Calculated properties

| crystal | system | functional | remark | net growth per cycle (GPC) of Mo at 300 °C [atoms/nm²] | net growth per cycle (GPC) of Mo at 400 °C [atoms/nm²] |
|---|---|---|---|---|---|
| Mo thermal ALD on Mo(111) with MoO2I2 as the precursor and SiH4 as the co-reactant | doses: 10 Pa for 2 s then 100 Pa for 10 s, with 5 s purges | a mean-field microkinetic model on r2SCAN+rVV10//rev-vdW-DF2 (worse than guessing on published processes) | this model missed its lab check; a real surface may go on oxidising; no growth of Mo, with solid SiO2 favoured; that may be false, as this functional puts deposition too far uphill; the precursor alone deposits more if its residues can form a compound | 0.00 | 0.00 |